DFT results

amorphous HfO$_2$ surface with an OH density of 6.7 nm⁻², HfCl4 adsorbed on a full inhibitor layer of benzoic acid (bound by PhCOOH + OH* → C7H5O2* + H2O; 5.0 per nm²), 1.19 nm² surface unit cell, gas-phase pressure of 10 Pa | transition-state theory on r2SCAN+rVV10 (remark: not checked against measurements; one patch of a glass that a learned potential made; with estimated vibrations) | common logarithm of the fraction of sites occupied by the intact molecule at equilibrium at 250 °C, disregarding reactions -9.3